DFT results

Q: What does HSE06 give for Cu2CaO2 (P4_12_12)?
A: The phonon thermal conductivity along a at room temperature from the BTE with HSE06 force constants is 4.19 W/m-K, the κ_lat along the b axis at room temperature from the phonon Boltzmann equation in HSE06 is 4.19 W/m-K, the c-axis lattice thermal conductivity at room temperature from the Boltzmann transport equation with HSE06 is 4.97 W/m-K, the thermal-conductivity-weighted median phonon mean free path at room temperature from HSE06 BTE calculations is 18.7 nm, the mean phonon thermal conductivity κ_ph at room temperature for isotopically pure material (Boltzmann transport, HSE06) is 4.52 W/m-K and the Γ_4ph/Γ_total of heat-carrying modes (300 K, BTE, HSE06) is 12.0 %.

Q: What does HSE06 give for CrF3 (R-3c) (remark: without scattering by spins)?
A: The phonon thermal conductivity along a at room temperature from the BTE with HSE06 force constants is 10.99 W/m-K, the κ_lat along the b axis at room temperature from the phonon Boltzmann equation in HSE06 is 10.99 W/m-K, the c-axis lattice thermal conductivity at room temperature from the Boltzmann transport equation with HSE06 is 17.69 W/m-K, the mean phonon thermal conductivity κ_ph at room temperature for isotopically pure material (Boltzmann transport, HSE06) is 13.25 W/m-K and the lattice thermal conductivity along the most conductive direction at room temperature from the Boltzmann transport equation with HSE06 is 17.69 W/m-K.

Task: estimate the HSE06 result for NiGeB2O6 (R-3) (remark: without scattering by spins).
Answer: phonon thermal conductivity along a at room temperature from the BTE with HSE06 force constants 21.58 W/m-K, κ_lat along the b axis at room temperature from the phonon Boltzmann equation in HSE06 21.58 W/m-K, c-axis lattice thermal conductivity at room temperature from the Boltzmann transport equation with HSE06 15.50 W/m-K, mean phonon thermal conductivity κ_ph at room temperature for isotopically pure material (Boltzmann transport, HSE06) 20.22 W/m-K and lattice thermal conductivity along the most conductive direction at room temperature from the Boltzmann transport equation with HSE06 21.58 W/m-K

Task: estimate the HSE06 result for Zn4OTe3 (P-43m).
Answer: phonon thermal conductivity along a at room temperature from the BTE with HSE06 force constants 3.03 W/m-K, κ_lat along the b axis at room temperature from the phonon Boltzmann equation in HSE06 3.03 W/m-K, c-axis lattice thermal conductivity at room temperature from the Boltzmann transport equation with HSE06 3.03 W/m-K, thermal-conductivity-weighted median phonon mean free path at room temperature from HSE06 BTE calculations 28.7 nm, mean phonon thermal conductivity κ_ph at room temperature for isotopically pure material (Boltzmann transport, HSE06) 3.09 W/m-K and Γ_4ph/Γ_total of heat-carrying modes (300 K, BTE, HSE06) 18.4 %